Compound	Case	Theory	Remark	Result
a Ge dangling bond (backed by two O and one Ge) with P in place of the Ge near the interface of GeO2 on Ge(001) (model 2)	1.2 Å into the amorphous GeO2 from interface 1	hybrid DFT (HSE06)	one site in one model; the defect moves or rebonds away from this site; its depth differs with its charge; this method missed its lab check	isotropic Ge-73 hyperfine coupling constant of the atom with the largest spin density, charge state +1 -196.5 MHz
interface-near V_Ge in pseudomorphically strained Ge on Si(001)	3.6 Å deep on the Ge side of interface 1, 4 Ge bonds at the site	hybrid DFT (HSE06)	one site in one model; this method missed its lab check	isotropic Ge-73 hyperfine coupling constant of the atom with the largest spin density, charge state -1 -219.3 MHz